{"compound": "NbIrAuZn", "space_group": "P4mm", "method": "r2SCAN meta-GGA", "reflectance (450 nm) [%]": 53, "reflectance (550 nm) [%]": 58, "reflectance (633 nm) [%]": 55, "reflectance (650 nm) [%]": 55}
{"compound": "Ba(N3)2", "space_group": "P2_1/m", "method": "r2SCAN meta-GGA", "elastic constant (C11) [GPa]": 75.9, "elastic constant (C12) [GPa]": 28.1, "elastic constant (C13) [GPa]": 22.2, "elastic constant (C22) [GPa]": 55.0, "elastic constant (C23) [GPa]": 29.2, "elastic constant (C33) [GPa]": 61.3}
{"compound": "La2LuSe3", "space_group": "P-3m1", "method": "r2SCAN+rVV10", "width of hyperbolic range [eV]": 0.00, "mean interband ε2 from 800 to 2500 nm": 7.4}
{"compound": "ScRh2Sb", "space_group": "Fm-3m", "method": "r2SCAN meta-GGA", "plasma frequency [eV]": 4.28, "rms Fermi velocity [×10⁵ m/s]": 3.59, "resistivity times mean free path [×10⁻¹⁶ Ω m²]": 10.2}
{"compound": "CaMg14ZnO16", "space_group": "P4/mmm", "method": "r2SCAN meta-GGA", "shear modulus [GPa]": 123, "Young's modulus [GPa]": 295, "Poisson ratio": 0.20, "density [g/cm³]": 3.77, "hydrostatic bulk modulus [GPa]": 162, "universal anisotropy index": 0.14}
{"compound": "Co2PdGa3", "space_group": "P4/mmm", "method": "r2SCAN meta-GGA", "net moment [μB per atom]": 0.27}
{"compound": "GaNb4Se4S4", "space_group": "F-43m", "method": "r2SCAN meta-GGA", "field gradient Vzz (Ga) [×10²¹ V/m²]": 0.00, "field gradient Vzz (Nb) [×10²¹ V/m²]": 2.51, "field gradient's asymmetry (Nb)": 0.00, "quadrupole coupling size (Nb) [MHz]": 19.5, "highest NQR line (Nb) [MHz]": 3.24, "field gradient Vzz (Se) [×10²¹ V/m²]": 16.8}
{"compound": "SrCaNi4Si2", "space_group": "P-6m2", "method": "r2SCAN meta-GGA", "electrons per atom (filled shells, Ni 3d)": 9.0, "band centre from the Fermi level (filled shells, Ni 3d) [eV]": -1.99, "electrons per atom (filled shells, Si 3p)": 3.5, "band centre from the Fermi level (filled shells, Si 3p) [eV]": -3.52}
{"compound": "ZrPdGa2", "space_group": "P4/mmm", "method": "r2SCAN meta-GGA", "quadrupole coupling size (Pd) [MHz]": 8.35, "highest NQR line (Pd) [MHz]": 2.51, "field gradient Vzz (Ga) [×10²¹ V/m²]": 7.72, "field gradient's asymmetry (Ga)": 0.32, "quadrupole coupling size (Ga) [MHz]": 31.9, "highest NQR line (Ga) [MHz]": 16.2}
{"compound": "Bi5Nb3O15", "space_group": "Pnc2", "method": "r2SCAN+rVV10", "electrons per atom (filled shells, O 2p)": 4.9, "band centre from the valence band top (filled shells, O 2p) [eV]": -2.91}
{"compound": "Na5NdW4O16", "space_group": "I41/a", "method": "r2SCAN meta-GGA", "distance to the next valence band [eV]": 0.00}
{"compound": "braunite Mn7SiO12", "method": "r2SCAN+U", "electrons per atom (filled shells, Mn 3d)": 4.9, "band centre from the valence band top (filled shells, Mn 3d) [eV]": -3.99, "electrons per atom (filled shells, Si 3p)": 0.9, "band centre from the valence band top (filled shells, Si 3p) [eV]": -6.24, "electrons per atom (filled shells, O 2p)": 5.1, "band centre from the valence band top (filled shells, O 2p) [eV]": -4.27}
{"compound": "Rb2BiCu3F12", "space_group": "R-3m", "method": "r2SCAN meta-GGA", "nearest neighbours (Cu–F) [Å]": 1.90, "nearest neighbours (Bi–F) [Å]": 2.35, "nearest neighbours (Rb–F) [Å]": 2.80}
{"compound": "YMgAgIn", "space_group": "F-43m", "method": "r2SCAN meta-GGA", "shear modulus [GPa]": 26.3, "Young's modulus [GPa]": 69.6, "Poisson ratio": 0.32, "density [g/cm³]": 6.21, "hydrostatic bulk modulus [GPa]": 65.4, "universal anisotropy index": 1.6}
{"compound": "Zr9W4Ni", "space_group": "P6_3/mmc", "method": "r2SCAN meta-GGA", "interband ε2 (3 eV)": 18, "interband ε2 (5 eV)": 9.8}
{"compound": "NbV4N2", "space_group": "C2/m", "method": "r2SCAN meta-GGA", "permittivity at 633 nm (ε1)": 0.09, "permittivity at 633 nm (ε2)": 29}
{"compound": "LiErF4", "space_group": "I41/a", "method": "r2SCAN meta-GGA", "electron mass (in the ab plane) [m_e]": 0.58, "electron mass (along c) [m_e]": 0.63}
{"compound": "KNaMgO2", "space_group": "C2/c", "method": "r2SCAN meta-GGA", "nearest neighbours (Mg–O) [Å]": 1.97, "nearest neighbours (Na–O) [Å]": 2.26, "nearest neighbours (K–O) [Å]": 2.77}
{"compound": "Fr3PoF8", "space_group": "I-42m", "method": "r2SCAN meta-GGA", "states at the Fermi level [per eV per atom]": 0.038}
{"compound": "C16H14F3NO3", "space_group": "P-1", "method": "r2SCAN+rVV10", "energy of formation [eV per atom]": -0.31}
{"compound": "NiGa2", "space_group": "Fm-3m", "method": "r2SCAN meta-GGA", "plasma frequency [eV]": 8.56, "rms Fermi velocity [×10⁵ m/s]": 10.4, "resistivity times mean free path [×10⁻¹⁶ Ω m²]": 7.04}
{"compound": "K2NbBr4F2", "space_group": "C2/m", "method": "HSE06 hybrid DFT", "calculated least direct gap [eV]": 2.64}
{"compound": "Ga4Sb3As", "space_group": "I-42m", "method": "r2SCAN+rVV10", "calculated least direct gap [eV]": 0.51, "calculated band gap with spin-orbit coupling [eV]": 0.32, "experiment": "GaAs0.25Sb0.75 (alloy, F-43m): band gap 0.68 eV (polycrystal, 300 K, optical)"}
{"compound": "KHgF4", "space_group": "I4/mcm", "method": "r2SCAN meta-GGA", "energy of formation [eV per atom]": -1.94}